Crystal & Space group & Case & Functional & Relative volume variation [%] \\
\hline
Ba3SrH6N2Se12 & P-6 & at 2 GPa & r2SCAN & -6.394 \\